DFT results

GGA-PBE run on tetragonal PbYPS [P4/mmm], ε_biax = -3% in the (001) plane (remark: doubtful) finished: density of states within about 0.2 eV of the Fermi level = 0.043 states/eV per atom